DFT results

We ran GGA-PBEsol on LaYGa2O6 (I-42m) and found that its electron effective mass m* is 0.77 mₑ.
When a neutral aluminum monovacancy (V(Al)) (next to 2 As and 2 P) in Al₃PAs₂ (Imm2) (30-atom supercell, elemental reference states) is calculated with GGA-PBE, the E_form is 4.44 eV.